At the optB88-vdW level, lead diselenide (No. 140) (-1.5% uniaxial strain along [100]) shows a total energy per atom referenced to zero strain of 0.449 meV per atom and a σ (uniaxial, tension positive) of -0.316 GPa.
According to PBEsol+D3(BJ), Sr4GeTeI2 (P2/m) (-3% uniaxial strain along [100]) has a total energy per atom referenced to zero strain of 4.149 meV per atom and a σ (uniaxial, tension positive) of -1.171 GPa.